DFT results

an O vacancy with added N near the interface of amorphous SiO2 on amorphous InGaZnO4, 0.8 Å into the amorphous InGaZnO4 from interface 1 by hybrid DFT (HSE06) (remark: one site in one model; this method missed its lab check) => Fermi contact coupling of 14N at the atom carrying the most spin, charge state +2 42.1 MHz